Simulation summary

Compound & Method & Remark & Result \\
\hline
single Zn adatom at an A step (with a square microfacet) of Ru(0001) & transition-state theory on PBEsol & the same calculation in r2SCAN+rVV10 missed its lab check on barriers & intralayer hop rate per path on the terrace, 25 °C 4.4e+10 s⁻¹ \\
single Mo adatom at a B step (with a triangular microfacet) of fcc Co(111) & transition-state theory on r2SCAN+rVV10 with RPBE's prefactor & this method missed its lab check on barriers; the adatom is metastable, as it's lower once it enters or rearranges the surface; functionals disagree on its spin & intralayer hop rate per path on the terrace, 25 °C 5.9e+08 s⁻¹; intralayer hop rate per path on the terrace, 100 °C 3.3e+09 s⁻¹; intralayer hop rate per path on the terrace, 250 °C 2.4e+10 s⁻¹; intralayer hop rate per path on the terrace, 400 °C 7e+10 s⁻¹ \\
a single Cu adatom at a B step (with a triangular microfacet) of Re(0001) & transition-state theory on r2SCAN+rVV10 & this method missed its lab check on barriers; only a scale, as the barrier is under 3 kT & intralayer hop rate per path on the terrace, 400 °C 1.4e+11 s⁻¹ \\